Calculations on Y2Ge2O5 [P-3m1] with r2SCAN meta-GGA (remark: doubtful: it includes the strain energy of another functional's geometry) yield a formation energy per atom of -2.22 eV atom⁻¹. Calculations on CsAsCl4 [Cmmm] with PET-OMAD-S (machine-learned potential) yield a formation energy per atom of -1.08 eV atom⁻¹. Calculations on Ga6NP2As3 [P3m1] with GGA-PBEsol yield a formation energy per atom of -0.23 eV atom⁻¹. With WC, we obtain for LaAlO3 [P3m1] (remark: doubtful: it includes the strain energy of another functional's geometry) a formation energy per atom of -2.88 eV atom⁻¹. When La2Al2O6 (R-3c) is measured, the formation enthalpy is -3588 kJ/mol (298 K). Calculations on Al2CoIr [P4/mmm] with GGA-PBE yield a formation energy per atom of -0.78 eV atom⁻¹. With DFT-LDA, we obtain for ordered In0.5Ga0.5Sb [Cm] (Cm order with 56% unlike pairs) a formation energy per atom of -0.09 eV atom⁻¹. With PET-OMAD-S (machine-learned potential), we obtain for HfAl4MgN6 [Cm] a formation energy per atom of -1.43 eV atom⁻¹. Calculations on Ga4PAs3 [Pmm2] with PET-OMat-S (machine-learned potential) yield a formation energy per atom of -0.35 eV atom⁻¹. With GGA-PBE, we obtain for strontium titanate [R3m] a formation energy per atom of -3.16 eV atom⁻¹. Experiment gives SrTiO3 (Pm-3m) a formation enthalpy of -1672.4 kJ/mol (298 K). With SevenNet-l3i5 (machine-learned potential), we obtain for GeCdZn4O6 [Cm] a formation energy per atom of -1.23 eV atom⁻¹. Calculations on GaTi2SeS2 [C2] with GGA-PBEsol yield a formation energy per atom of -0.91 eV atom⁻¹. Calculations on AlInCdO4 [Imma] with DFT-LDA (remark: doubtful: it includes the strain energy of another functional's geometry) yield a formation energy per atom of -2.14 eV atom⁻¹. With PBE+U, we obtain for Ni3Cr4YO12 [Im-3] a formation energy per atom of -2.02 eV atom⁻¹. With r2SCAN+rVV10+SOC, we obtain for sodium hexafluoroarsenate [R-3] a formation energy per atom of -2.59 eV atom⁻¹. Calculations on Au2Ga2SbBi3 [Pm] with MACE-MPA-0 (machine-learned potential) yield a formation energy per atom of 0.00 eV atom⁻¹. With r2SCAN+D3(BJ), we obtain for ordered AlTe0.5Se0.5 [R3m] a formation energy per atom of -0.59 eV atom⁻¹.